Computed values

TiCr5Ga2 in #115
functional: LDA
density of states within about 0.2 eV of the Fermi energy: 0.799 states/eV per atom

NiAg2Cu4 in R3m, at 5 GPa
functional: PET-OMat-S (machine-learned potential)
atomic volume: 13.0 Å^3/atom

TiPt2S3Se3 in #8
functional: rev-vdW-DF2
heat of formation: -0.68 eV atom⁻¹

HfZrNb4Mo2C6 in #6
functional: PET-OMat-S (machine-learned potential)
remark: without LO-TO splitting
highest Γ-point phonon frequency: 661 cm^-1